First-principles data

[r²SCAN+rVV10] α-AlF3(01-12) decorated with a single added AlF3 unit, ligand transfer F* + SiCl3(CH3) → Cl* + SiFCl2(CH3), which hands Cl to the added Al atom (originally bonded to 5 F), 1.92 nm² surface cell: Cl-Al separation at the saddle point (bond formed in the reaction) = 2.31 angstrom, Si-F separation at the saddle point (bond formed in the reaction) = 1.86 angstrom, r(Si-Cl) at the TS, bond broken = 2.35 angstrom, r(F-Al) at the TS, bond broken = 1.81 angstrom, lower bound on the imaginary frequency of the transition state = 43 cm^-1